DFT results

InSnO3Br (Pmmm), (001)-plane biaxial strain: +1.6% | DFT-PBEsol | elastic strain energy: 6.880 meV/atom | mean in-plane stress (negative in compression): 4.327 GPa
Rb4PdPtC4 (C2/m), +1.5% shear strain between [010] and [100] | DFT-PBEsol | elastic strain energy: 0.148 meV/atom | shear stress τ: 0.148 GPa
TiCo2Al (P4/mmm), +1% biaxial strain in the (001) plane | SevenNet-l3i5 (machine-learned potential) | elastic strain energy: 1.172 meV/atom | mean in-plane stress (negative in compression): 1.523 GPa
Sn2GeSi (P3m1), (0001)-plane biaxial strain: +0.75% | PET-OMAD-S (machine-learned potential) | elastic strain energy: 1.079 meV/atom | mean in-plane stress (negative in compression): 0.823 GPa
gallium aluminum oxide GaAl3O6 (R3), [0001] axis strained uniaxially by -1% | DFT-PBE | elastic strain energy: 1.143 meV/atom | longitudinal stress in uniaxial tension (+) or compression (−): -3.734 GPa
Ti4Co7Ge3Si3 (R3m), -3% biaxial strain in the (0001) plane, other dimensions held | DFT (r2SCAN) (remark: doubtful) | elastic strain energy: 37.68 meV/atom
yttrium scandium indium nitride YSc2InN4 (I-4m2), (001)-plane biaxial strain: -0.75% | optB88-vdW | elastic strain energy: 1.565 meV/atom | mean in-plane stress (negative in compression): -2.669 GPa
Zn3S2Se (P3m1), -4.5% biaxial strain in (0001), no Poisson relaxation | DFT-PBEsol | elastic strain energy: 52.22 meV/atom | mean in-plane stress (negative in compression): -9.659 GPa
Si3C5, 2D sheet, both in-plane lattice constants changed by +1.6% | DFT (LDA) | elastic strain energy: 9.140 meV/atom | mean normal membrane stress (tension positive): 4.629 N/m
calcium magnesium hydride CaMgH4 (P2_1/m), (010)-plane biaxial strain: -1.5% | DFT (LDA) (remark: doubtful: it relaxed to a cell whose proportions differ from the given one's by over 8%) | elastic strain energy: 1.421 meV/atom | mean in-plane stress (negative in compression): -1.582 GPa
titanium tungsten chromium carbide TiWCr2C2 (P4mm), [110] axis strained uniaxially by +1.5% | PET-MAD-S 1.6 (machine-learned potential) | elastic strain energy: 3.483 meV/atom | longitudinal stress in uniaxial tension (+) or compression (−): 6.887 GPa
SnSb2Te4 (I-4m2), [001] axis strained by -3%, remaining dimensions unchanged | DFT-PBEsol | elastic strain energy: 9.222 meV/atom | longitudinal stress in uniaxial tension (+) or compression (−): -3.151 GPa
high quartz (SiO2), (10-10)-plane biaxial strain: +1.5% | MACE-MPA-0 (machine-learned potential) | elastic strain energy: 4.210 meV/atom | mean in-plane stress (negative in compression): 3.207 GPa
zinc telluride ZnTe (F-43m), (001)-plane biaxial strain: +1% | bond-order (force field) | elastic strain energy: 1.097 meV/atom | mean in-plane stress (negative in compression): 0.627 GPa
stannite-type Cu2HgSnSe4, shear strain of +4.5% between the [100] and [001] directions | PET-MAD-S 1.6 (machine-learned potential) | elastic strain energy: 3.991 meV/atom | shear stress τ: 1.222 GPa
strontium lead titanium oxide Sr2PbTi3O9 (P4/mmm), (001)-plane biaxial strain: -1% | DFT (r2SCAN) | elastic strain energy: 3.102 meV/atom | mean in-plane stress (negative in compression): -3.960 GPa
In4Ga4Se6TeS (Amm2), -1% uniaxial strain along [010] | PET-OMAD-S (machine-learned potential) | elastic strain energy: 0.257 meV/atom | longitudinal stress in uniaxial tension (+) or compression (−): -0.352 GPa
CdZnSeTe (P3m1), [11-20] axis strained by +1.6%, remaining dimensions unchanged | Stillinger-Weber (force field) | elastic strain energy: 1.926 meV/atom | longitudinal stress in uniaxial tension (+) or compression (−): 1.372 GPa
Ga4Te2SeS (P3m1), [11-20] axis strained uniaxially by -2.4% | PBE+D3(BJ) | elastic strain energy: 3.837 meV/atom | longitudinal stress in uniaxial tension (+) or compression (−): -1.921 GPa
In6GaAlN8 (Pm), -1.5% biaxial strain in the (001) plane, other dimensions held | SevenNet-l3i5+D3(BJ) (machine-learned potential) | elastic strain energy: 6.897 meV/atom | mean in-plane stress (negative in compression): -5.223 GPa
ZrTiO4 (Cm), -2.4% biaxial strain in the (010) plane | rigid-ion Morse (force field) | elastic strain energy: 19.38 meV/atom | mean in-plane stress (negative in compression): -9.888 GPa
tantalum tungsten carbide TaWC2 (P4/mmm), (100)-plane biaxial strain: +2.4% | DFT (r2SCAN) (remark: doubtful) | elastic strain energy: 24.27 meV/atom
Pt2InP (Pmn21), +2% uniaxial strain along [001] | PET-OMAD-S (machine-learned potential) | elastic strain energy: 2.645 meV/atom | longitudinal stress in uniaxial tension (+) or compression (−): 2.594 GPa
AlTiGeN (P-6m2), (0001)-plane biaxial strain: -1% | rev-vdW-DF2 | elastic strain energy: 2.029 meV/atom | mean in-plane stress (negative in compression): -2.045 GPa
LaCuOSe (P4/nmm), -2% biaxial strain in the (110) plane | MACE-MPA-0 (machine-learned potential) | elastic strain energy: 5.614 meV/atom | mean in-plane stress (negative in compression): -2.472 GPa
YHfRu2 intermetallic (P4/mmm), (001)-plane biaxial strain: -1.2% | MACE-MPA-0 (machine-learned potential) | elastic strain energy: 5.494 meV/atom | mean in-plane stress (negative in compression): -4.016 GPa
Na6PBi (R-3m), +3.6% biaxial strain in (0001), no Poisson relaxation | SevenNet-0 (machine-learned potential) | elastic strain energy: 9.817 meV/atom | mean in-plane stress (negative in compression): 1.598 GPa
Na2LiSbO4 (P-6m2), (0001)-plane biaxial strain: -1% | DFT-PBEsol | elastic strain energy: 1.746 meV/atom | mean in-plane stress (negative in compression): -1.975 GPa
scandium indium nitride ScInN2 (R-3m), [0001] axis strained by -4.5%, remaining dimensions unchanged | revPBE (remark: doubtful: it includes the strain energy of another functional's geometry) | elastic strain energy: 61.00 meV/atom
GeSi2O6 (C2), (001)-plane biaxial strain: +1.2% | SevenNet-l3i5 (machine-learned potential) | elastic strain energy: 0.884 meV/atom | mean in-plane stress (negative in compression): 0.854 GPa
HfSiSe (P4/nmm), (001)-plane biaxial strain: +1% | DFT (r2SCAN) (remark: doubtful) | elastic strain energy: 2.321 meV/atom
Fe2PtNi9 intermetallic (P4/mmm), (001)-plane biaxial strain: +2% | MACE-MPA-0 (machine-learned potential) | elastic strain energy: 6.970 meV/atom | mean in-plane stress (negative in compression): 4.566 GPa